PW91 predicts that LaSi2TaO8 (space group No. 119) (remark: doubtful) has a hole mass (harmonic mean over directions) of 1.256 m_e.
LDA gives Sr2SI2 (space group No. 72) (remark: doubtful: it relaxed to a cell whose proportions differ from the given one's by over 8%) a hole mass (harmonic mean over directions) of 1.204 m_e.